First-principles data

r²SCAN+rVV10 gives YPdAg (space group Pnma, No. 62) a magnetic moment per atom of 0.0 Bohr magnetons per atom. DFT-r2SCAN gives TcCo2In4(001) (space group P4/mmm, No. 123) a workfunction of 3.8 eV. r²SCAN, for the best-conducting or the mean polarisation predicts that Pr3Nd2Te6 (space group C2/m, No. 12) has an energy of the lowest-lying plasmon mode for the most conducting or the mean polarization of 1.54 eV. DFT-PBEsol predicts that FeCo3Al2 (space group P-3m1, No. 164) has a phonon-limited electrical resistivity at 300 K in the lowest-resistivity direction of 12.09 uOhm cm, a mean spin polarization of the phonon-limited electrical conductivity of 100 %, an abs(mean current spin polarization), e–ph scattering only of 100 % and a largest phonon-limited transport spin polarisation along any direction of 100 %.